DFT results

Task: estimate the transition-state theory on rev-vdW-DF2//r2SCAN+rVV10 result for the reaction C2H5O* + H2O → EtOH + OH* at a full inhibitor layer of ethanol (bound by EtOH → C2H5O* + ½ H2; 4.2 per nm²) on bare Pt(111) (1.67 nm² cell, gas at 10 Pa) (remark: r2SCAN+rVV10 missed its lab check on layers' densities and losses; other bonds change too).
Answer: Arrhenius activation energy E_a with the adsorbed state as initial state, T = 250 °C 1.27 eV, base-10 logarithm of the unimolecular rate constant from the adsorbed state in s⁻¹ at 250 °C 1.1, log k_b (base 10, backward reaction, s⁻¹) at 250 °C 5.6, activation energy from the local Arrhenius slope for gaseous product desorption at 250 °C 0.63 eV, log10 of the desorption rate constant of the gaseous product in s⁻¹ at 250 °C 10.7 and log10 of the reactive sticking coefficient at 250 °C -10.0

Task: estimate the transition-state theory on optB88-vdW//r2SCAN+rVV10 result for the reaction [C2H3O2]* + Mo(MeCp)(CO)2(NO) → [C2H3O2]Mo(MeCp)(CO)(NO)* + CO (Mo(MeCp)(CO)2(NO) = dicarbonyl(methylcyclopentadienyl)(nitrosyl)molybdenum) at a full inhibitor layer of acetic acid (bound by AcOH + OH* → C2H3O2* + H2O; 3.4 per nm²) on a-SiO2 with an OH site density of 4.1 sites/nm² (10 Pa gas pressure, 1.45 nm² cell) (remark: not checked against measurements; from a constrained structure, not a true saddle; one patch of a glass that a learned potential made; the slab has a lower form; with estimated vibrations).
Answer: Arrhenius activation energy E_a with the adsorbed state as initial state, T = 250 °C 1.53 eV, base-10 logarithm of the unimolecular rate constant from the adsorbed state in s⁻¹ at 250 °C -1.9, log k_b (base 10, backward reaction, s⁻¹) at 250 °C 11.6 and log10 of the reactive sticking coefficient at 250 °C -11.6

Q: What does transition-state theory on optB88-vdW//r2SCAN+rVV10 give for the reaction Ru(EtCp)2 → C14H17Ru* + H* (by C-H scission, on the surface's metal atoms; Ru(EtCp)2 = bis(ethylcyclopentadienyl)ruthenium) at a full inhibitor layer of (dimethylamino)trimethylsilane (bound by SiMe3(NMe2) → SiC3H9* + C2H6N*; 1.2 per nm²) on W(110), with half a layer of O in threefold hollows (2×1) (1.70 nm² cell, gas at 10 Pa) (remark: not checked against measurements; with estimated vibrations)?
A: The Arrhenius activation energy E_a with the adsorbed state as initial state, T = 250 °C is 1.50 eV, the base-10 logarithm of the unimolecular rate constant from the adsorbed state in s⁻¹ at 250 °C is -1.0, the log k_b (base 10, backward reaction, s⁻¹) at 250 °C is 6.6 and the log10 of the reactive sticking coefficient at 250 °C is -7.8.

Q: What does transition-state theory on optB88-vdW//r2SCAN+rVV10 give for the reaction [C2H6N]* + MoO2Cl2 → Cl* + [C2H6N]MoO2Cl at a full inhibitor layer of (dimethylamino)trimethylsilane (bound by SiMe3(NMe2) + F* → C2H6N* + SiC3H9F; 2.5 per nm²) on amorphous HfO2 slab terminated by 6.7 F per nm² (10 Pa gas pressure, 1.19 nm² cell) (remark: not checked against measurements; from a constrained structure, not a true saddle; one patch of a glass that a learned potential made; the slab has a lower form; with estimated vibrations)?
A: The Arrhenius activation energy E_a with the adsorbed state as initial state, T = 400 °C is 1.20 eV, the base-10 logarithm of the unimolecular rate constant from the adsorbed state in s⁻¹ at 400 °C is 4.3, the log k_b (base 10, backward reaction, s⁻¹) at 400 °C is 12.2 and the log10 of the reactive sticking coefficient at 400 °C is -5.3.

Q: What does transition-state theory on HSE06-D3(BJ)//r2SCAN+rVV10 give for the reaction Ru(C6H6)(chd·H)* + H2 → Ru(chd·H)(H2)* + C6H6 (with the co-reactant's H-H bond parted) on Si(100)-(2×1), with one H on each dimer atom, carrying the product of Si-H* + Ru(C6H6)(chd) → Si-Ru(C6H6)(chd·H)* (10 Pa gas pressure, 1.18 nm² cell) (remark: not checked against measurements; a higher saddle may lie on the way; a lower path may exist; with estimated vibrations)?
A: The Arrhenius activation energy E_a with the adsorbed state as initial state, T = 250 °C is 1.00 eV, the base-10 logarithm of the unimolecular rate constant from the adsorbed state in s⁻¹ at 250 °C is 1.8 and the log10 of the reactive sticking coefficient at 250 °C is -10.4.

Q: What does transition-state theory on rev-vdW-DF2//r2SCAN+rVV10 give for the reaction C10H23OSi* + H2 → C10H24OSi + H* at a full inhibitor layer of (dimethylamino)dimethyl(octyl)silane (bound by SiMe2(nOct)(NMe2) + H* → SiC10H23* + C2H7N; 2.7 per nm²) on a-Al2O3 with an OH site density of 7.2 sites/nm² (10 Pa gas pressure, 1.11 nm² cell) (remark: r2SCAN+rVV10 missed its lab check on layers' densities and losses; crowded by its periodic images; includes a surface proton's move; one patch of a glass that a learned potential made; the slab has a lower form)?
A: The Arrhenius activation energy E_a with the adsorbed state as initial state, T = 250 °C is 1.73 eV and the base-10 logarithm of the unimolecular rate constant from the adsorbed state in s⁻¹ at 250 °C is -5.1.

Q: What does transition-state theory on r2SCAN+rVV10 give for the reaction Ru(tmm)(CO)3 → Ru(tmm)(CO)2* + CO* (Ru(tmm)(CO)3 = tricarbonyl(trimethylenemethane)ruthenium) at a full inhibitor layer of diethyl disulfide (bound by Et2S2 → 2 C2H5S*; 2.5 per nm²) on bare Ru(0001) (1.57 nm² cell, gas at 10 Pa) (remark: not checked against measurements; from a constrained structure, not a true saddle; the inhibitors move aside, over an unknown barrier; the top may be a constrained point on the way into the layer; with estimated vibrations)?
A: The Arrhenius activation energy E_a with the adsorbed state as initial state, T = 250 °C is 0.75 eV, the log10 of the frequency factor for reaction of the adsorbed molecule in s⁻¹ at 250 °C is 12.5, the base-10 logarithm of the unimolecular rate constant from the adsorbed state in s⁻¹ at 250 °C is 5.2, the log k_b (base 10, backward reaction, s⁻¹) at 250 °C is -1.6 and the log₁₀ of the forward reaction rate per surface site (s⁻¹) at 250 °C, back reaction ignored is -5.2.

Task: estimate the transition-state theory on rev-vdW-DF2//r2SCAN+rVV10 result for the reaction Ru(dmbd)(CO)3 → Ru(dmbd)(CO)2* + CO (Ru(dmbd)(CO)3 = tricarbonyl(2,3-dimethylbutadiene)ruthenium) on hydroxylated hexagonal La2O3(0001) slab with a surface OH concentration of 10.0 nm⁻² (10 Pa gas pressure, 1.20 nm² cell) (remark: this method missed its lab check on sticking probabilities; a lower path may exist; the slab has a lower form; the surface has many forms, and lower ones may exist).
Answer: Arrhenius activation energy E_a with the adsorbed state as initial state, T = 250 °C 1.38 eV, base-10 logarithm of the unimolecular rate constant from the adsorbed state in s⁻¹ at 250 °C -0.8, log k_b (base 10, backward reaction, s⁻¹) at 250 °C 5.6 and log10 of the reactive sticking coefficient at 250 °C -13.6